Simulation summary

- intermetallic Mg4Pt5Sn6 in R3m, rhombohedral: r2SCAN meta-GGA reflectivity at 450 nm 34 %, reflectivity at 550 nm 60 %, reflectivity at 633 nm 72 %, reflectivity at 650 nm 74 %